First-principles data

compound & symmetry & functional & VB effective density of states at room temperature [per cm³] & valence-band separation Ev1 − Ev2 within the VBM spin channel [eV] & absolute VBM↑–VBM↓ separation [eV] \\
\hline
Cr2Rb2Te6U & C2/m & r2SCAN+rVV10 & 7e+19 & 0.13 & 0.10 \\